First-principles data

Within r2SCAN+rVV10, the F-43m AlP(110)/Pna21 CdP2(100) interface is found to have a separation work of 1.13 J m⁻², a minimum atom–atom distance between film and substrate of 2.44 Å and an interface dipole potential step ΔV of 0.810 eV.

Within r2SCAN+rVV10 with HSE06 band edges, Pca21 Bi2MoO6(100) on P63mc GaN(11-20) is found to have a VBO (film − the substrate) of -0.787 eV and a CBO (film − the substrate) of -0.941 eV.

P-3m1 La2O3(0001) on Fm-3m ThO2(111) was studied in r2SCAN+rVV10 with HSE06 band edges, where its VBO (film − the substrate) equals -0.163 eV and its CBO (film − the substrate) equals -0.920 eV.

Within r2SCAN, monoclinic Ti15C8 (titanium carbide) (Cm) is found to have a density ρ of 4.55 g/cm^3, an energy relative to competing phases of 35 meV/atom, a cohesive energy per atom of 6.45 eV/atom and a total density of states (TDOS) at EF of 0.53 per eV per atom.

tetragonal Sr2Cd2SbAsF2 (P4mm) was studied in r2SCAN+rVV10, where its bulk modulus B0 equals 53 GPa.

Within HSE06 + spin-orbit coupling, the junction between In0.625Al0.1875Ga0.1875As and In0.3125Al0.6875As0.875P0.125, pseudomorphic on InP(001) is found to have a VBO (first layer − the second layer) of 0.226 eV and a theoretical band gap Eg of the first layer of 0.856 eV.

orthorhombic TaCrBe intermetallic (Imma) was studied in PBEsol, where its volume per atom equals 12.3 Å³ per atom.

Within r2SCAN+rVV10 with HSE06 band edges, Fm-3m SrF2(111) on P-3m1 BaMg2Bi2(0001) is found to have a VBO (film − the substrate) of -6.75 eV and a CBO (film − the substrate) of 1.75 eV.